Computed values

DFT-PBE gives AlB2-type vanadium diboride (+1.6% uniaxial deformation along [1-100], cell otherwise fixed) (remark: without LO-TO splitting) an ω$_{max}$(Γ) of 904 cm⁻¹.

DFT-PBEsol gives SrCaW2S6 (space group P4/mmm) (remark: doubtful) a DOS within ~0.2 eV of E$_{F}$ of 0.317 states/eV per atom.

DFT-r2SCAN predicts that Au$_{3}$Ag$_{4}$In$_{5}$ (space group Cm, #8) (ε$_{biax}$ = -1.5% in the (010) plane) has a DOS within ~0.4 eV of E$_{F}$ of 0.276 states/eV per atom and a ⟨σ$_{∥}$⟩ (tension positive) of -2.363 GPa.

DFT-PBEsol predicts that Sc$_{3}$Al$_{2}$N$_{5}$ (space group R-3m, #166) (sheared by +4.5% between the [1-100] and [0001] axes) (remark: doubtful: the gap is so narrow that the bands may be inverted) has a directionally averaged hole effective mass (harmonic mean) of 0.446 m_0.

HSE06@PBE predicts that InGa3S4 (space group P3m1) (+1.5% uniaxial strain along [1-100]) has a calculated band gap E$_{g}$ of 1.9 eV.

rev-vdW-DF2 gives WMoSe$_{2}$Te$_{2}$ (space group P-6m2, #187) a bulk modulus B$_{0}$ of 46 GPa.

DFT-r2SCAN predicts that ScGa$_{3}$O$_{6}$ (space group Cm, #8) has an average electron effective mass of 0.31 m_0.

DFT-PBE predicts that PtNiTe2 (space group R3m) has a DOS within ~0.2 eV of E$_{F}$ of 0.522 states/eV per atom and an average Fermi velocity of 6.936 10⁵ m/s.